{"formula": "h-BN", "sg": "P63/mmc", "case": "Sc on B's site", "xc": "r²SCAN+rVV10", "shortest Sc–N bond length, q = +1 [angstrom]": 1.95, "displacement of Sc from the lattice site in charge state +1 [angstrom]": 1.21, "shortest Sc–N bond length, q = -1 [angstrom]": 1.96, "displacement of Sc from the lattice site in charge state -1 [angstrom]": 1.06}
{"formula": "sinoite (N₂OSi₂)", "case": "Sc incorporated on the Si sublattice", "xc": "DD-RSH-CAM", "shortest Sc–N bond length, q = -3 [angstrom]": 2.04, "displacement of Sc from the lattice site in charge state -3 [angstrom]": 0.49}
{"formula": "α-N₄Si₃", "case": "Sc incorporated on the Si sublattice, Wyckoff position 6c, coordinated by 4 N at an average distance of 1.74 Å", "xc": "HSE06 hybrid DFT", "remark": "this charge state isn't settled", "shortest Sc–N bond length, q = +1 [angstrom]": 2.00, "displacement of Sc from the lattice site in charge state +1 [angstrom]": 1.66, "shortest Sc–N bond length, q = -1 [angstrom]": 1.97, "displacement of Sc from the lattice site in charge state -1 [angstrom]": 0.14, "shortest Sc–N bond length, q = -3 [angstrom]": 1.98, "displacement of Sc from the lattice site in charge state -3 [angstrom]": 0.15}